Calculated properties

Task: estimate the ωB97M-V//ωB97X-D3(BJ) result for gaseous MoCl5(hmds) (name: (bis(trimethylsilyl)amido)pentachloromolybdenum).
Answer: Cl(3p) character of the hole left by vertical ionisation 99 % and √⟨r²⟩ of the orbital emptied upon vertical ionization 2.3 angstrom

Q: What does rev-vdW-DF2 give for the reaction MoCp(CO)2(NO)* → Mo(cyclo[CCHCHCHCH])(CO)2(NO)* + H* on Mo(110) precovered with 9.1 NH per nm² (supercell area of 1.75 nm²) (remark: this method missed its lab check on clean surfaces' barriers; the layer has a lower arrangement that the search missed; the barrier may be too high, as the path starts above the reactants' lowest state)?
A: The E$_{a}$ from the adsorbed reactant is 2.11 eV, the E$_{a}$,app (from the gas-phase reactant) is -3.07 eV and the change in transition-state energy from the clean surface, with both energies relative to the gas is 1.07 eV.

Q: What does r2SCAN meta-GGA give for Cl on O's site in amorphous In-Ga-Zn oxide (In:Ga:Zn = 3:1:1) (mean over sites, Fermi level at the conduction band minimum, against ½Cl2 and ½O2) (remark: a learned potential made the glass; not checked against measurements; some sites trap no further electrons)?
A: The E$_{f}$ (q = +1) is 1.08 eV.

Q: What does harmonic transition-state theory on optB88-vdW//rev-vdW-DF2 give for the surface reaction chd(ads) → cyclo[CH$_{2}$CHCHCHCHCH](ads) + H(ads) on Pt(111) (chd: 1,3-cyclohexadiene) (remark: the same calculation in rev-vdW-DF2 missed its lab check on barriers)?
A: The lg(k$_{fwd}$/s⁻¹) at 200 °C is 6.1, the lg(k$_{fwd}$/s⁻¹) at 300 °C is 7.4, the lg(k$_{fwd}$/s⁻¹) at 400 °C is 8.2, the log10 k$_{b}$ (s⁻¹ per site, unit coverages) at 300 °C is 4.3 and the reactive sticking coefficient at 300 °C (log10) is 0.0.

Task: estimate the DLPNO-CCSD(T)/CBS//B3LYP-D4 plus ωB97M-V/SMD solvation result for the reaction SiH(SiH$_{3}$)$_{2}$-SiH$_{3}$ + HF$_{2}$⁻ (Si-Si cleavage, aqueous, Si cluster model) (plus 2 explicit H2O, etchant conc. 1 M, proceeding associatively) (remark: this method missed its lab check; the change with temperature is unreliable).
Answer: per-bond log10 TST rate (rate in s⁻¹) for 1 M etchant at T = 80 °C -5.7

Task: estimate the RPBE result for an isolated Au adatom on the bare RuO$_{2}$(110) surface (remark: the same calculation in r2SCAN+rVV10 missed its lab check on metal adatoms; the slab's magnetism may be an artefact).
Answer: adsorption energy relative to the free atom (negative = bound) -1.146 eV

Task: estimate the r2SCAN+rVV10 result for a surface O atom (bonded to 3 Al; accepting an H bond from O; 2.4 Å below the adsorbate-free surface's top heavy atom) beside intact adsorbed pyridine on hydroxylated α-Al2O3(0001), with 5.1 terminal OH and 5.1 bridging OH per nm² (coverage 0.73 per nm²) (remark: a bond of the surface opens).
Answer: length of the shortest oxygen–aluminum bond 1.77 angstrom, d$_{max}$(O–Al) 1.91 angstrom and H-to-acceptor distance in the hydrogen bond received from oxygen 1.53 angstrom

Q: What does binary-encounter-Bethe (BEB) theory on G0W0 levels//ωB97X-D3(BJ) give for gaseous NHBr (name: bromohydridonitrogen) (remark: not checked against measurements)?
A: The Maxwellian electron-impact ionization rate coefficient at T$_{e}$ = 2 eV is 1.5e-16 m³/s, the Maxwellian electron-impact ionization rate coefficient at T$_{e}$ = 3 eV is 1.3e-15 m³/s, the Maxwellian electron-impact ionization rate coefficient at T$_{e}$ = 5 eV is 8.8e-15 m³/s and the Maxwellian electron-impact ionization rate coefficient at T$_{e}$ = 10 eV is 4.5e-14 m³/s.